Calculated properties

compound, space group, method, remark, highest zone-center phonon [cm⁻¹]
Ba2In2O5, C2/m, PET-OMAD-S (machine-learned potential), without LO-TO splitting, 566
Ru3Ga, I4/mmm, r2SCAN meta-GGA, without LO-TO splitting, 242
FeSi2 (iron disilicide), P42/mnm, DFT (PBEsol), without LO-TO splitting, 516
Cs2NaAlF6, Fm-3m, DFT (PBEsol), without LO-TO splitting, 521